{"formula": "Au5Bi", "sg": "P2/m", "xc": "PBEsol", "min. optical phonon freq. at Γ (imag. as negative) [cm^-1]": 30.82}
{"formula": "Mg4AuCu2Ga", "sg": "R-3m", "xc": "r²SCAN", "density [g cm⁻³]": 6.179, "mean nearest-neighbor separation [angstrom]": 2.756, "cell length a [angstrom]": 4.535, "c [angstrom]": 22.22, "average first-shell bond length around the Mg site [angstrom]": 2.889}